First-principles data

We ran GGA-PBEsol on Tl₂BiSbS₄ [C2/m] and found that its incompressibility is 48 GPa.
We ran LDA on PbCdSSe [P6₃mc] (uniaxial [0001] strain of -2.25%) and found that its calculated minimum vertical band gap is 1.012 eV.
We ran SevenNet-0 (machine-learned potential) on Ba₂PbHf₃O₉ [P4/mmm] and found that its formation enthalpy is -3.1 eV per atom.
We ran GGA-PBEsol on Pb₂SnTiO₆ [P4mm] (remark: doubtful) and found that its average electron effective mass is 0.77 m_0.
We ran PBE+U on BaCoGaF₇ [C2] and found that its atomic volume is 14 Å3/atom.
When HfZrCN [P2/m] (uniaxial [001] strain of -1.5%) is calculated with GGA-PBEsol, the cell parameter a is 5.634 angstrom, the lattice constant b is 3.251 angstrom, the lattice constant c is 5.535 angstrom, the ρ_calc is 10.27 g/cm^3, the mean NN distance is 2.274 angstrom and the minimum first-shell coordination distance d_min of N is 2.283 angstrom.
When ordered AlP₀.₅As₀.₅ [Cm] is calculated with PET-MAD-S 1.6 (machine-learned potential), the atomic volume is 22 Å3/atom.
When Sn₂FeNbO₆ [Amm2] is calculated with GGA-PBE (remark: doubtful: the gap is so narrow that the bands may be inverted), the average electron effective mass is 1.84 m_0.